formula, space group, method, K0 [GPa]
RbAlO2, I-42d, PBEsol, 73